DFT results

non-crystalline InGaZnO4, In atom (with a share of the trapped electrons; neighbours O at 2.13, 2.19, 2.38 and 2.61 Å; nearest metal Zn at 2.94 Å; 2.87 Å from the defect) at interstitial H (charge -1; as a hydroxyl; nearest metals Ga at 2.4 Å, Ga at 2.6 Å, Zn at 2.9 Å, In at 2.9 Å and Zn at 3.0 Å)
functional: r2SCAN meta-GGA
remark: a learned potential made the glass; it may ionize in a larger cell; metals trap two of the electrons, and in HSE06 such forms are almost never as stable as charge +1; includes a lasting rearrangement of the glass
gain ΔNs in sphere-integrated s-state occupation, referenced to the same atom in the defect-free system: 0.22